Calculated properties

Compound	Space group	System	Functional	Remark	Result
α-quartz SiO2	P3221	B on Si's site next to P on Si's site, net spin 1 μB at charge -1 and 0 μB at charge -2, in a metastable form at charge -1	hybrid DFT (HSE06)	one charge is never the lowest (negative U); the pair isn't bound at some charges; such values missed their lab check	energy released on relaxing charge state -1 from the equilibrium geometry of charge state -2 to its own 2.93 eV; energy released on relaxing charge state -2 from the equilibrium geometry of charge state -1 to its own 2.82 eV
cobalt metal (Co)	Fm-3m, cubic	N-O interstitial pair, 108-site supercell, 2.54 Å apart, sharing 2 host neighbours, N beside 6 Co, O beside 6 Co	DFT (r2SCAN)	not checked against measurements; r2SCAN overstates cobalt's moment	binding energy (positive for attraction) 0.165 eV
baddeleyite-type hafnium(IV) oxide	-	interstitial nickel atom, net spin 1 μB at charge -1 and 0 μB at charge -2	hybrid DFT (HSE06)	one charge is never the lowest (negative U); a lower electronic state was found; one vibration describes it poorly; the host also self-traps holes; such values missed their lab check	emission FWHM at 0 K for hole capture in charge state -2 0.44 eV
molybdenum (Mo)	Im-3m, cubic	random distribution of Sn on the Mo sublattice, 6.0 per 100 lattice sites	DFT (PBEsol)	-	shortest Sn–Sn distance 2.87 angstrom; minimum Sn–Mo nearest-neighbor distance 2.69 angstrom; shortest Mo–Mo distance 2.56 angstrom
2H-aluminium nitride	-	pair made of magnesium at the aluminum position and germanium at the aluminum position, charge +1, spin 1/2, about Cs symmetry, nucleus: Al with 4 N at 1.89 Å, 2.86 Å from the atom with the most spin	r²SCAN on HSE06 geometries	the isotropic part lacks core polarization	²⁷Al isotropic hyperfine coupling constant 6.75 MHz; axial part b of the aluminum-27 hyperfine interaction (A∥ = A_iso + 2b) 0.38 MHz
bare Ag(111) surface	-	band of the symmetric N-C stretch of CH3 bonded to N (one mode per cell) at the reacting site after the step SiMe3(NMe2) → SiMe3* + NMe2*, 1.2 nm² cell	rev-vdW-DF2	the product may have lower forms	average length of the bonds undergoing the stretching vibration 1.461 angstrom
β-Si3N4(0001) with 6.0 NH2 and 6.0 NH per nm²	-	band of the N-H stretch of hydrogen-bonded NH2 bonded to Si (the lower in wavenumber of 2 such; one mode per cell) at the reacting site after the step N-HfCl(NH2)2* + NH3 → N-Hf(NH2)3* + HCl (earlier: HfCl4 binds at N-H and loses Cl as HCl, then NH3 replaces the grafted group's Cl with NH2, releasing HCl (twice)), 1.5 nm² cell	DFT (PBEsol)	not checked against measurements; the product may have lower forms	infrared band strength per cell for out-of-plane polarisation 37 km/mol
HfZrO4	Pc	W on Hf's site next to a vacancy of O, polar orthorhombic phase, Hf and Zr in alternate (001) planes, charge 0, spin 1, on the O site with 2 Hf and 2 Zr at a mean 2.19 Å, about C1 symmetry, nucleus: Zr with 6 O at 2.07 to 2.21 Å, 3.33 Å from the atom with the most spin	PBEsol on HSE06 geometries	hardly checked against measurements for such a metal; the isotropic part is numerically unsure by about 3 MHz; the isotropic part lacks core polarization	a_iso(⁹¹Zr) 9.69 MHz
non-crystalline In–Ga–Zn oxide with [In]:[Ga]:[Zn] = 2:3:1	-	O atom (neighbours Zn at 2.06 Å (which has 5 O), In at 2.14 Å (5 O), In at 2.17 Å (6 O), In at 2.30 Å (6 O)), defect-free, quenched sample 8, 1 eV broadening, energy scale calibrated to ZnO's measured peak	r²SCAN with half a core hole	such values missed their lab check; a learned potential made the glass	O K-edge absorption onset at a cross section of 0.25 Mb 531.65 eV; center of gravity of the O K-edge absorption from 528 to 548 eV 538.20 eV; energy position of peak 1 of 4 in the O K-edge X-ray absorption near-edge structure 533.4 eV; O K-edge photoabsorption peak location (no. 2 of 4) 534.7 eV; O K-edge absorption peak energy (3rd of 4 peaks) 538.8 eV; O K-edge XAS peak position (4th of 4 peaks) 542.1 eV
HF-mediated Ge–O cleavage of Ge(OH)3-OSiH3 in water (cluster model for the oxide of SiGe)	-	2 further explicit waters, etchant at 1 mol/L, associative path	PBE0-D3(BJ)/SMD//B3LYP-D4	this method missed its lab check; the change with temperature is unreliable	log10 of the Eyring rate constant per bond (s⁻¹) at 80 °C and 1 M etchant 5.8
transition state 2 of the aqueous-phase Zr(OH)3-OZr(OH)3 + H3PO4 reaction (Zr–O scission, cluster model of ZrO2)	-	6 further explicit waters, etchant at 1 mol/L, a path on which the metal first binds the new group; at this point: Zr-O breaks	B3LYP-D4/C-PCM	-	Zr–O distance to the leaving group 3.261 angstrom; magnitude of the imaginary frequency ν‡ 82 cm^-1
Si2N2O in non-crystalline form	-	reaction Si-O + CH3OH → Si-OCH3 + H-O of one molecule with one Si-O bond, at one 1.63 Å bond picked for a low transition state, with the attacked Si bonded to 3 O and 1 N, and the leaving O to 2 Si at an angle of 122° to the bond	PBE0-D3(BJ) on r²SCAN+rVV10 geometries	a learned potential made the glass; the attacked bond doesn't fully break	computed E_LUMO − E_HOMO at Γ for the TS cell 5.97 eV; computed cell bandgap at the Γ point after the reaction 5.92 eV
amorphous oxide of In and Ga in the atomic ratio 1:1	-	O atom (neighbours In at 2.02 Å (which has 5 O), In at 2.08 Å (6 O), In at 2.09 Å (5 O)), defect-free, quenched sample 6, 1 eV broadening, energy scale calibrated to ZnO's measured peak	LAK with a full core hole on r²SCAN geometries	such values missed their lab check; a learned potential made the glass	O K-edge absorption onset at a cross section of 0.25 Mb 531.53 eV; center of gravity of the O K-edge absorption from 528 to 548 eV 538.28 eV; energy position of peak 1 of 3 in the O K-edge X-ray absorption near-edge structure 533.2 eV; O K-edge photoabsorption peak location (no. 2 of 3) 535.5 eV; O K-edge absorption peak energy (3rd of 3 peaks) 537.9 eV
reaction Pt(CH3)2(Cp)* → Pt(CH3)(Cp)* + CH3* on Pt(111)	-	-	harmonic transition-state theory on optB88-vdW//rev-vdW-DF2	the same calculation in rev-vdW-DF2 missed its lab check on barriers; an adsorbate's ring lies on the surface, and has nearly left its metal	log₁₀ of the forward rate constant kf (s⁻¹) at 200 °C 6.3; log₁₀ of the forward rate constant kf (s⁻¹) at 300 °C 7.4; log₁₀ of the forward rate constant kf (s⁻¹) at 400 °C 8.1; common logarithm of the rate constant of the back reaction in s⁻¹ per site, at 300 °C and unit coverages 4.2
cobalt disilicide (CoSi2)	Fm-3m, cubic	(111) cleavage through a layer of substitutional W on Co sites, fluorite-type structure, 2.05 W per nm² or 1 per 4 primitive cells of the plane, neutral cell, cut between atomic planes 1.53 Å apart, with Si outermost on both sides	RPBE on rescaled r²SCAN geometries	not checked against measurements	change in rigid work of separation per W atom relative to the pure crystal -0.21 eV; peak cohesive stress in unrelaxed cleavage, approximated by the stress at r2SCAN's peak-stress opening 24.7 GPa; relative change in cohesive strength vs. the pure crystal (estimated at the r2SCAN peak-stress separation) -1.9 %
Hf-doped layered hexagonal ZnO with charge-compensating cation vacancies (Hf on 2.08%, vacancies on 2.08% of cation sites), layers held flat	-	stress-free, one quasi-random Zn46HfO48 cell	r²SCAN+rVV10	-	volume per cation site 22.57 Å3; lattice constant ratio (c/a) 1.318
α-quartz GeO2	P3121	F on O's site next to a vacancy of Ge, charge 0, spin 1/2, about C1 symmetry, nucleus: Ge with 4 O at 1.74 to 1.77 Å, 1.77 Å from the atom with the most spin	hybrid DFT (HSE06)	the isotropic part lacks core polarization	principal HFCC A(⁷³Ge), smallest in magnitude 24.6 MHz; germanium-73 hyperfine tensor eigenvalue with the middle absolute value 25.9 MHz; ⁷³Ge principal hyperfine coupling constant (largest in magnitude) 27.0 MHz
Al2SbAs	P-4m2	B on Sb's site, an ordered alloy	hybrid DFT (HSE06)	not converged with the cell's size; may be too deep	photoluminescence linewidth at 300 K for recombination of a conduction-band electron with the defect in charge state -1 0.34 eV
ZnTe	F-43m	B on Zn's site, charge +1, no free-carrier scattering, 1e20 defects/cm³	HSE06 (partly with r²SCAN force constants) + T-matrix and Boltzmann transport	the same calculation in r2SCAN missed its lab check on dopants that give free carriers; the defect's scattering is probably a little low	defect contribution to the mean phonon scattering rate at 0.5 THz 0.065 ns⁻¹; defect contribution to the mean phonon scattering rate at 1 THz 2.1 ns⁻¹; defect contribution to the mean phonon scattering rate at 1.5 THz 22 ns⁻¹; defect contribution to the mean phonon scattering rate at 2 THz 59 ns⁻¹
gas-phase abstraction channel Cu(iPr-amd) + NH2 → Cu(CH3CH(CH3)NC(CH2)NCH(CH3)CH3) + NH3	-	iPr-amd: N,N'-diisopropylacetamidinate	ωB97X-D3(BJ)	-	entropy change from separated reactants to the transition state on the doublet potential energy surface at 298 K and 1 bar -178.4 J/(mol K); zero-point energy of the doublet transition state relative to the separated reactants 4.5 kJ mol⁻¹
hexagonal gallium mononitride	-	pair made of a vacant gallium site and phosphorus at the nitrogen position, net spin 1 μB at charge -2 and 0 μB at charge -3	hybrid DFT (HSE06)	the same atoms are lower as another defect; such barriers missed their lab check, and real ones can be far lower	classical e⁻ capture barrier (CCD curve crossing, q_initial = -2) 0.01 eV; Marcus activation energy for electron capture by the defect in charge state -2 0.01 eV
boron nitride (BN)	F-43m, cubic	platinum at the boron position	r²SCAN with HSE06 band edges	spin-orbit coupling matters here, and is left out; less sure for a partly filled d or f shell; a charge may not be stable; an unsure finite-size correction; the host's gap may be too narrow	(+3/+2) thermodynamic transition level above the valence band edge 0.04 eV; (+3/+2) thermodynamic transition level below the conduction band edge 5.75 eV
amorphous oxide of In and Ga in the atomic ratio 1:2	-	In atom (bonded to 5 O; to 6 O without the defect; 2.68 Å from the defect) at an O vacancy holding one H (charge +1; as H on metal; the missing O was bonded to 3 In and 1 Ga; nearest metals Ga at 1.9 Å, In at 2.1 Å, In at 2.3 Å, In at 2.7 Å and In at 3.6 Å)	LAK on r²SCAN geometries	such values missed their lab check, which had only other elements; a learned potential made the glass	¹¹⁵In NQCC (C_Q) 205 MHz
amorphous Ga-Zn oxide (Ga:Zn = 5:1)	-	O atom (bonded to 3 Ga at 1.88 to 1.95 Å), defect-free, quenched sample 4	LAK on r²SCAN geometries	such values missed their lab check; a learned potential made the glass	C_Q (e²qQ/h) of ¹⁷O 5.85 MHz
rocksalt magnesium monoxide	-	technetium at the magnesium position, charge +3, spin 1, about D4h symmetry, nucleus: O with 1 Tc at 1.93 Å and 5 Mg at 2.18 to 2.36 Å, 1.93 Å from the atom with the most spin, mean of 4 alike	r²SCAN on HSE06 geometries	-	¹⁷O quadrupole coupling constant 2.49 MHz; ∫(ρ↑ − ρ↓) dV over the atom's Voronoi cell 0.055 electrons
SiH3N(CH3)2 on MnP-type RhSi(011) (axes b < a < c), Si termination, precovered with 7.6 Cl per nm²	-	1.58 nm² cell	rev-vdW-DF2	the layer rearranges into a higher form than its reference, and a lower one may exist	q_ads (Bader) 0.11 e; adsorption-induced work function change -0.62 eV; highest unscaled harmonic adsorbate frequency ω_max 3083 cm^-1
elemental tantalum (Ta)	P4_2/mnm, tetragonal	one boron atom captured by a single vacancy, the lowest of the inequivalent Ta sites, B next to 10 Ta, including the vacancy's formation, B taken from B2H6 with release of H2	r²SCAN+rVV10 on rescaled r²SCAN geometries	not checked against measurements	heat of solution without zero-point correction 1.01 eV; solution energy with zero-point vibrational energy (ZPVE) evaluated at the r2SCAN level 0.61 eV
Se-substituted BAs (F-43m, 1.56% Se occupancy on the As site, 5.7×10²⁰ cm⁻³)	-	periodic array of neutral dopants, at the undoped r2SCAN lattice, no spin-orbit coupling	DFT (r2SCAN)	not checked against measurements	computed undoped host band gap 1.364 eV
amorphous oxide of In and Ga in the atomic ratio 2:1	-	Ga atom (bonded to 5 O; 3.79 Å from the defect) at an O vacancy (charge 0; the missing O was bonded to 1 In and 2 Ga; nearest metals In at 1.5 Å, Ga at 1.9 Å, In at 3.2 Å, Ga at 3.2 Å and Ga at 3.4 Å)	HSE06 on r²SCAN geometries	such values missed their lab check; a learned potential made the glass; includes a lasting rearrangement of the glass	⁷¹Ga quadrupolar coupling constant C_Q 14.7 MHz
B diffusion along the Σ11 (113)[1-10] symmetric tilt grain boundary in fcc Cu	-	-	RPBE	the same calculation in r2SCAN missed its lab check	energy change on segregation from the lowest-energy site in bulk Cu (negative if energetically favourable) -0.96 eV
2H-MoTe2 (P63/mmc) with Re on 2% of the Mo sites (2.6×10²⁰ cm⁻³)	-	bulk layered crystal, periodic array of neutral dopants, at the undoped r2SCAN+rVV10 lattice, site symmetry mm2, no spin-orbit coupling	TASK on r²SCAN+rVV10 geometries	not checked against measurements; another form is close in energy, and other methods may prefer it; other states lie between the host-like edges	computed doped-minus-undoped band gap difference using the host-like band edges 0.004 eV
clean p(2×2)-reconstructed Ge(100) surface with asymmetric dimers	-	band of the Ge-Cl stretch of Cl bonded to Ge (one mode per cell) at the reacting site after the step MoO2Cl2 → MoO2Cl* + Cl*, 1.3 nm² cell	DFT (PBEsol)	the product may have lower forms	average length of the bonds undergoing the stretching vibration 2.196 angstrom